First-principles data

LaRhSn₃ (I4mm), Bᵢ⁰, vs. pure elements, 25 atoms/cell by PET-OMAD-S (machine-learned potential) → ΔE_f 1.56 eV
AlVO4 (Pnc2), neutral Al-on-V antisite, 24-atom cell, from the pure elements by r2SCAN+rVV10 (remark: doubtful: it includes the strain energy of another functional's geometry) → ΔE_f 2.34 eV